Calculated properties

Q: What does HSE06 on r2SCAN geometries give for Cu on Ga's site at the Ga core of the perfect 60° dislocation in GaAs in F-43m (Burgers vector 1/2⟨110⟩, line along ⟨110⟩, glide plane (111), core structure: glide set, with a 5/7 ring and a single period, one defect per 16.0 Å of line) (remark: not checked against measurements)?
A: The most stable charge state (at the core, Fermi level at mid-gap) is 0.00 e, the most stable charge state (in the bulk, Fermi level at mid-gap) is -2 e, the transition level above the bulk valence band (0/-2, at the core) is 0.72 eV, the transition level above the bulk valence band (0/-1, in the bulk) is 0.12 eV and the transition level above the bulk valence band (-1/-2, in the bulk) is 0.49 eV.